BEEF-vdW gives FeBiSbF8 [Cm] (remark: doubtful: it includes the strain energy of another functional's geometry) a mixing energy relative to FeBi2F8 and FeSb2F8 in the C2/m structure of 9.937 meV/atom.